Compound & Space group & System & Method & Remark & Result \\
\hline
CsK4CuBi2 & R-3m & - & PBEsol & - & m$_{e}$* 0.14 mₑ \\
Ga$_{4}$TeSe$_{3}$ & Pmn2$_{1}$ & point defect V$_{Te}^{0}$, 32-atom supercell, referenced to the pure elements & HSE06+D3(BJ) & doubtful: it includes the strain energy of another functional's geometry & ΔE$_{f}$ 3.16 eV \\
AgCuN$_{2}$C$_{2}$O$_{2}$ & P$\bar{1}$ & - & HSE06+D3(BJ) & - & energy at which optical absorption first reaches 10 per micrometre 3.811 eV; spectral reflectance at 589 nm 13.96 %; refractive index at a wavelength of 589 nm 2.193; extinction coefficient at 589 nm 0.000; refractive index at a wavelength of 193 nm 1.741; extinction coefficient at 193 nm 1.450 \\
GaInTe$_{2}$ & - & point defect In$_{Ga}^{0}$ in a sheet, simulation box of 36 atoms & HSE03 & - & theoretical maximum gap around the Fermi energy 1.941 eV; theoretical E$_{LUMO}$ − E$_{HOMO}$ 1.941 eV \\
ZnCuTi$_{6}$ & P4/mmm & point defect Ti$_{Cu}^{0}$, simulation box of 32 atoms & r²SCAN & - & average outward displacement of the defect's nearest neighbors 0.013 Å; maximum displacement of a host atom from its unrelaxed position 0.049 Å \\
InCa$_{3}$N$_{3}$ & P6$_{3}$/m & point defect V$_{Ca}^{0}$, simulation box of 28 atoms & r²SCAN+D4 & doubtful & theoretical maximum gap around the Fermi energy 0.426 eV \\
Ag3CuI4 & I-42m & - & SCAN & - & theoretical maximum gap around the Fermi energy 1.393 eV; theoretical E$_{LUMO}$ − E$_{HOMO}$ 1.393 eV \\
Pd$_{8}$As$_{2}$P (100) surface & C2/m & 20.2 Å thick film & PBEsol & - & workfunction 4.83 eV \\
Al$_{3}$Ni$_{2}$CoZr$_{3}$ & P$\bar{6}$2m & - & r²SCAN & - & formation energy -0.61 eV per atom \\
TlRbI$_{2}$ & R$\bar{3}$m & point defect Cd$_{Tl}$, substitution level 1/7 & HISS & - & theoretical maximum gap around the Fermi energy 1.918 eV; theoretical E$_{LUMO}$ − E$_{HOMO}$ 1.295 eV; total spin moment m$_{s}$ of the cell 1 μ_B; maximum local spin moment 0.571 μ_B \\
CoHf$_{2}$Sb & P2$_{1}$/m & - & HSE06 & - & theoretical band gap 0.00 eV \\
LiH$_{3}$NI & P2$_{1}$ & - & LDA & - & theoretical maximum gap around the Fermi energy 3.909 eV; theoretical E$_{LUMO}$ − E$_{HOMO}$ 3.909 eV \\
Nb$_{3}$Ti$_{5}$C$_{4}$ & Cm & point defect V$_{Ti}^{0}$ (site 3 of 4), 24-atom supercell, referenced to the pure elements & PBEsol & - & ΔE$_{f}$ 4.54 eV \\
dihafnium sulfide & P6$_{3}$/mmc & point defect Ir$_{Hf}$, substitution level 1/16 & r²SCAN & - & unit cell dimension a 3.373 Å; c-axis length 11.78 Å; mean distance between the dopant and its 3 nearest neighbours 2.564 Å; volumetric strain based on volume per atom -0.190 % \\
IrRuMnNb & F$\bar{4}$3m & - & OFR2 & - & density of states within about 0.2 eV of the Fermi energy 0.294 states/eV per atom; Fermi-surface average of v$_{F}$ 4.165 10⁵ m/s; spin polarization ratio near the Fermi energy 17.24 %; maximum local spin moment 3.783 μ_B \\
Cr$_{2}$Mg$_{2}$O$_{7}$ (110) surface & C2/m & 9.9 Å thick film & r²SCAN+rVV10 & - & conduction band minimum below the vacuum level 4.61 eV \\
CoTeS & P3m1 & sheet, 2 layers & HSE06 & - & density of states within about 0.2 eV of the Fermi energy 0.313 states/eV per atom \\
La$_{2}$GeBr$_{2}$ & C2/m & - & r²SCAN+D3(BJ) & - & V/N 33.4 Å^3/atom \\
CoLaC (001) surface & P2$_{1}$/c & 11.1 Å thick film & r²SCAN & - & surface energy σ 1.36 J m-2 \\
ScNi4Au & F-43m & neutral Ni-on-Au antisite, 24-atom cell, from the pure elements & HSE06 & doubtful: it includes the strain energy of another functional's geometry & ΔE$_{f}$ -1.07 eV \\
BiLa$_{6}$As$_{3}$Te$_{2}$ & P$\bar{1}$ & point defect Te$_{As}^{0}$ (site 2 of 2), 36-atom supercell, referenced to the pure elements & PBEsol & - & ΔE$_{f}$ -0.01 eV \\
Al$_{3}$NiCo & P3m1 & - & r²SCAN & - & density 4.922 g/cm^3; mean nearest-neighbour distance 2.409 Å; average distance between Co and its 11 nearest neighbours 2.516 Å; average distance between Ni and its 11 nearest neighbours 2.528 Å \\
Hf$_{4}$C$_{2}$AsSe & P$\bar{6}$m2 & - & PBEsol & - & V/N 15.4 Å^3/atom \\
Zn$_{4}$Pt$_{3}$La$_{2}$Mg & C222 & point defect Ag$_{Zn}$ (site 1 of 3), substitution level 1/12 & PBEsol & - & ΔE$_{sub}$ 0.52 eV \\